Computed values

Task: estimate the PBEsol result for the (100) surface plane of Al1 As2 In2 Sb1 in I-4m2 (slab thickness = 10.8 Å).
Answer: specific surface energy 0.5 J/m²

Q: What does AM05 give for the (110) surface plane of Ba2 In1 Zn1 in Fm-3m (slab thickness = 8.7 Å) (remark: doubtful: it includes the strain energy of another functional's geometry)?
A: The specific surface energy is 0.6 J/m².

Q: What does LDA give for the (110) surface plane of Cd1 Pb2 Se1 Te2 in C2/m (slab thickness = 8.3 Å) (remark: doubtful: it includes the strain energy of another functional's geometry)?
A: The specific surface energy is 0.3 J/m².

Q: What does BEEF-vdW give for the (100) surface plane of Ba1 Ir1 Rh1 Si2 in I-4m2 (slab thickness = 4.1 Å) (remark: doubtful: it includes the strain energy of another functional's geometry)?
A: The specific surface energy is 1.3 J/m².

Q: What does LDA give for the (11-20) surface plane of Bi1 Cs1 Li1 Tl1 in R3m (slab thickness = 9.8 Å) (remark: doubtful: it includes the strain energy of another functional's geometry)?
A: The specific surface energy is 0.4 J/m².

Task: estimate the r2SCAN result for the (110) surface plane of Cu2 Sc2 Sn1 in Cmmm (slab thickness = 3.9 Å).
Answer: specific surface energy 1.5 J/m²

Q: What does r2SCAN give for the (10-10) surface plane of Rh3 Y2 Zr1 in P-3m1 (slab thickness = 4.1 Å)?
A: The specific surface energy is 1.5 J/m².

Task: estimate the r²SCAN+rVV10 result for the (010) surface plane of Mo1 V5 in C2/m (slab thickness = 8.5 Å).
Answer: specific surface energy 3.0 J/m²

Q: What does PBEsol give for the (110) surface plane of Al5 Ni3 Pt2 in P4/mmm (slab thickness = 4.2 Å)?
A: The specific surface energy is 1.6 J/m².

Q: What does PBEsol give for the (110) surface plane of Ca2 O8 Ru3 in C2/m (slab thickness = 9.9 Å) (remark: doubtful)?
A: The specific surface energy is 1.0 J/m².

Task: estimate the HSEsol result for the (010) surface plane of Ge4 Ti3 Zr2 in P2<sub>1</sub>/c (slab thickness = 3.4 Å) (remark: doubtful: it includes the strain energy of another functional's geometry).
Answer: specific surface energy 2.3 J/m²

Task: estimate the HISS+SOC result for the (11-20) surface of BaHfAs2 in R-3m (6.0 Å film) (remark: doubtful: it includes the strain energy of another functional's geometry).
Answer: specific surface energy 1.0 J/m²